Calculated properties

r2SCAN+rVV10 run on layered hexagonal GaN co-doped with 8.33 cat% Sr and 8.33 cat% Ge, held flat, cell and ions relaxed to zero stress, single Ga₄₀Sr₄Ge₄N₄₈ SQS cell finished: effective coordination number of N = 3.5, mean bond length of N = 1.968 Å
r2SCAN+rVV10 run on layered hexagonal AlN co-doped with 16.7 cat% Ca and 16.7 cat% Zr, held flat, ε_xx = ε_yy = +1% referred to the wurtzite phase's (0001) plane, one SQS realization, Al₃₂Ca₈Zr₈N₄₈ finished: effective coordination number of N = 3.4, mean bond length of N = 1.928 Å
r2SCAN+rVV10 run on layered hexagonal AlN co-doped with 4.17 cat% Ga and 4.17 cat% Gd, held flat, cell and ions relaxed to zero stress, single Al₄₄Ga₂Gd₂N₄₈ SQS cell finished: effective coordination number of N = 4.5, mean bond length of N = 1.956 Å
r2SCAN+rVV10 run on antipolar Pbca phase of Hf₀.₅Zr₀.₅O₂ with 12.5% cation-site Ta and 6.25% anion-site N substitution, cell and ions relaxed to zero stress, single Hf₁₄Zr₁₄Ta₄O₆₀N₄ SQS cell finished: effective coordination number of N = 3.8, mean bond length of N = 2.105 Å, effective coordination number of O = 3.4, mean bond length of O = 2.133 Å
r2SCAN+rVV10 run on NaCl-type AlN with 8.33% B and 8.33% La substitution on the cation sublattice, cell and ions relaxed to zero stress, single Al₄₀B₄La₄N₄₈ SQS cell finished: effective coordination number of N = 3.9, mean bond length of N = 1.893 Å
r2SCAN+rVV10 run on rock salt AlN with Ga on 8.33% of the cation sites and La on 8.33% of the cation sites, stress-free, one quasi-random Al40Ga4La4N48 cell finished: effective coordination number of N = 5.2, mean bond length of N = 2.046 Å
r2SCAN+rVV10 run on layered hexagonal AlN co-doped with 16.7 cat% Ca and 16.7 cat% Hf, held flat, ε_xx = ε_yy = -1% referred to the wurtzite phase's (0001) plane, one SQS realization, Al₃₂Ca₈Hf₈N₄₈ finished: effective coordination number of N = 3.1, mean bond length of N = 1.887 Å
r2SCAN+rVV10 run on NaCl-type GaN with 8.33% Ca and 8.33% Sn substitution on the cation sublattice, cell and ions relaxed to zero stress, single Ga₄₀Ca₄Sn₄N₄₈ SQS cell finished: effective coordination number of N = 5.5, mean bond length of N = 2.127 Å
r2SCAN+rVV10 run on layered hexagonal GaN co-doped with 8.33 cat% Zn and 8.33 cat% Ti, held flat, ε_xx = ε_yy = +2% referred to the wurtzite phase's (0001) plane, one SQS realization, Ga₄₀Zn₄Ti₄N₄₈ finished: effective coordination number of N = 3.3, mean bond length of N = 1.905 Å
r2SCAN+rVV10 run on layered hexagonal GaN co-doped with 25 cat% Ca and 12.5 cat% Nb, held flat, cell and ions relaxed to zero stress, single Ga₃₀Ca₁₂Nb₆N₄₈ SQS cell finished: effective coordination number of N = 3.7, mean bond length of N = 2.038 Å